Simulation summary

cubic TiRu$_7$ (space group Fm-3m, #225) by rSCAN => density of states within about 0.2 eV of the Fermi level 1.065 states/eV per atom
tetragonal ZrRuIr$_2$ (space group P4/mmm, #123) by hybrid DFT (HSE06) => density of states within about 0.2 eV of the Fermi level 0.646 states/eV per atom, mean Fermi velocity 7.056 10⁵ m/s